1. Au6AgIn3 (space group P21/m): MS0 (remark: doubtful: it includes the strain energy of another functional's geometry) energy of formation -0.18 eV/atom
2. orthorhombic La2CuPd5Ni4 (space group Cmmm, No. 65): MACE-MPA-0 (machine-learned potential) energy of formation -0.42 eV/atom